Computed values

ZnGeNAs (P3m1, trigonal) / DFT (PBE) / unit-cell parameter a 3.548 Å / cell parameter along the c axis 6.356 Å / ρ_calc 5.438 g/cc / mean nearest-neighbour distance 2.144 Å / smallest first-neighbour distance of arsenic 2.425 Å / longest center-to-vertex distance in the As coordination polyhedron 2.505 Å
In2Ag4Cl5Br (P3m1) / DFT (PBE) / ρ_calc 3.916 g/cc / mean nearest-neighbour distance 2.723 Å / unit-cell parameter a 4.371 Å / cell parameter along the c axis 23.54 Å / average first-shell bond length around the In site 3.074 Å